Calculated properties

With PBE, we obtain for the ordered Sn0.25Si0.25Ge0.5 (11-20) surface (space group R3m) (6.3 Å film, hydrogen-capped) a surface energy referenced to the bulk and molecular H2 of 0.247 J/m².
With PBEsol, we obtain for Li3AlGa2O6 (space group C2/m) a hole eff. mass (directional harmonic avg.) of 1.603 m_e, an isotropic shear modulus μ (Hill approximation) of 88.32 GPa, a VRH Young's modulus of 218.4 GPa, a maximum zone-centre phonon frequency ω_max of the modelled cell of 603.0 1/cm, an E_mix (ref. LiGaO2 and LiAlO2, both R-3m) of 7.131 meV per atom and a νH of 0.237.